Calculated properties

CuPt-ordered GaAlAs₂, (112̄0) surface plane, top layer GaAlAs₂, then GaAlAs₂, from the bulk band edges; r2SCAN; ionisation energy: 5.3 eV
tetragonal Cd1 Cu2 S4 Si1 in I4̄2m, tetragonal, (001) surface plane, top layer a half-occupied layer of Cu, then 2 S; r2SCAN; surface energy per unit area: 0.4 J/m2